Computed values

Compound & Space group & System & Theory & Remark & Result \\
\hline
TiPdGe & No. 187 & (11$\bar{2}$0) facet, 10.6 Å film & HSE06 & doubtful: it includes the strain energy of another functional's geometry & surface energy 1.75 J/m2 \\
MgRuNiGa & F-43m & (110) surface, 4.2 Å film & BEEF-vdW & - & work function 3.96 eV \\
La$_{3}$NTeSe & No. 11 & - & PET-OMat-S (machine-learned potential) & - & formation energy -1.65 eV/atom \\
ordered WSe$_{0.5}$Te$_{1.5}$ & No. 11 & - & rev-vdW-DF2 & - & formation energy -0.16 eV/atom \\
Zr$_{3}$Ni$_{4}$Bi$_{2}$Sb$_{2}$ & No. 121 & - & SevenNet-0 (machine-learned potential) & - & formation energy -0.54 eV/atom \\
Zr$_{2}$ZnIn & - & slab cut parallel to the (100) plane, about 11 Å thick ({110} on the underlying tetragonal axes) & HSE03 & - & calculated band gap 0.00 eV \\
ordered Ga$_{0.375}$Al$_{0.625}$As & No. 25 & Ge substituting for Ga (Ge$_{Ga}$) (site 2 of 2), 1 in 6 & r²SCAN & - & lattice constant a 4.034 Å; lattice constant b 8.043 Å; lattice constant c 11.35 Å; mean distance from the doped site to its 4 nearest neighbours 2.522 Å; change in volume per atom 0.779 % \\
HfSe$_{4}$ & No. 124 & - & r²SCAN & - & elastic constant C33 114.5 GPa; elastic constant C44 21.56 GPa; Poisson's ratio (Hill average) 0.196; longitudinal speed of sound in a polycrystal 3.669 km/s; transverse speed of sound in a polycrystal 2.256 km/s; elastic Debye temperature 253.9 K \\
Fe$_{2}$Pd$_{8}$Ag & - & slab cut parallel to the (100) plane, about 13 Å thick (on the ordered crystal's own axes), with Ru for the outermost Fe & r²SCAN & - & magnetic moment 0.80 μB/atom \\
In$_{5}$AlP$_{2}$As$_{4}$ & No. 156 & Sb substituting for P (Sb$_{P}$) (next to 3 Al and 1 In), 1 in 8 & GGA-PBEsol & - & substitution energy 0.37 eV \\
In2Ga2B4AsP7 & P1 & - & MACE-MPA-0+D3(BJ) (machine-learned potential) & - & longitudinal speed of sound in a polycrystal 5.763 km/s; transverse speed of sound in a polycrystal 2.974 km/s; elastic Debye temperature 389.3 K \\
SrZnB$_{2}$O$_{5}$ & No. 5 & neutral Zn self-interstitial (Zn$_{i}$), 27-atom cell, from the pure elements & PET-OMat-S (machine-learned potential) & - & formation energy 2.31 eV \\